We ran HSE06 on the (110) face of orthorhombic Ge₃C₂ [#44] (8.1 Å thick) (remark: doubtful: it includes the strain energy of another functional's geometry) and found that its γ_surf is 1.87 J/m^2.
We ran HSE06 on the (100) face of tetragonal W₂CoPt [#139] (5.6 Å thick) (remark: doubtful: it includes the strain energy of another functional's geometry) and found that its γ_surf is 3.62 J/m^2.
When the (001) face of tetragonal Hf₂CrN₃ [#139] (19.7 Å thick) is calculated with PBEsol, the γ_surf is 1.07 J/m^2.
When the (100) face of perovskite NaCoF₃ (11.2 Å thick) is calculated with PET-OMat-S (machine-learned potential) (remark: not the ground state), the γ_surf is 0.54 J/m^2.
We ran r2SCAN+SOC on the (001) face of triclinic La₃Ag₃In [#2] (14.6 Å thick) (remark: doubtful: it includes the strain energy of another functional's geometry) and found that its γ_surf is 0.81 J/m^2.
When the (110) surface of BeZnSe2 [Pmn21] (10.2 Å film) is calculated with HSE06, the γ_surf is 0.87 J/m^2.
We ran LDA on the (110) surface of TaN [I41md] (17.4 Å film) (remark: doubtful: it includes the strain energy of another functional's geometry) and found that its γ_surf is 3.53 J/m^2.
When the (100) face of tetragonal La₄Cu₂O [#139] (12.3 Å thick) is calculated with vdW-DF2 (remark: doubtful: it includes the strain energy of another functional's geometry), the γ_surf is 0.76 J/m^2.